r²SCANh gives CuSrP (P6_3/mmc, #194) a volume of 21 Å³ per atom.
r²SCAN gives Ni6LaSi4 (P-6m2, #187) a volume of 13 Å³ per atom.
r²SCANh predicts that CuAlTe2 (I-42d) has a volume of 27 Å³ per atom.
r²SCAN+U predicts that Co7CaB16O32 (C2, #5) has a volume of 8 Å³ per atom.